With r2SCAN, we obtain for the (0 1 0) surface of C$_4$Ti$_3$V in Cmmm an E$_{surf}$ of 1.63 J/m².
Calculations on CuGaI$_4$ in I$\bar{4}$ with HSE06 yield a computed E$_{gap}$ of 2.97 eV.
Calculations on Ni$_5$Si$_3$ in P6$_3$/mcm with phonons alone in r²SCAN, at 300 K yield a conduction-electron mean free path at room temperature calculated with r2SCAN plus any correction for spin-orbit interaction of 5.9 nm and a ρ$_{ph}$(300 K) from r2SCAN with any SOC correction of 31.14 μΩ·cm.
Calculations on Al$_2$N$_2$O$_3$SiSr in P2$_1$2$_1$2$_1$ with r²SCANh, of the electrons alone, at long wavelengths yield a birefringence Δn of 0.028 and a refr. index of 1.788.